rMS-RPBEl run on Mg2ZrSc5Ru4 (I4/mmm) (remark: doubtful: it includes the strain energy of another functional's geometry) finished: excess enthalpy over a mechanical mixture of P4/mmm MgSc3Ru2 and P4/mmm MgZr3Ru2 = -40.14 meV atom⁻¹